Calculated properties

When the reaction Si-O + HCl → Si-Cl + H-O of one molecule with one Si-O bond in densified SiO2 glass (at one 1.62 Å bond picked as typical, with the attacked Si bonded to 4 O, and the leaving O to 2 Si at an angle of 139° to the bond, with the molecule beside it, before it reacts) is calculated with r2SCAN+rVV10 (remark: the glass is a bond-switching model), the distance from the attacked Si to the leaving O is 1.62 Å, the distance from the attacked Si to the molecule's Cl is 3.93 Å, the distance from the molecule's Cl to the transferred H is 1.29 Å and the distance from the leaving O to the transferred H is 4.78 Å.